Calculated properties

1. Mn3FeS4 (space group P-43m): r²SCAN m(Fe) -3.01 μB, m(S) -0.03 μB
2. RbScPuCl6 (space group P-31c): r2SCAN+rVV10 m(Sc) 0.21 μB, m(Pu) 5.25 μB
3. HgTi₂Br₆ (space group C2/m): r2SCAN+U+rVV10 m(Ti) 0.89 μB
4. Y₁₂In₃Al (space group P4/mmm): r²SCAN m(Al) -0.07 μB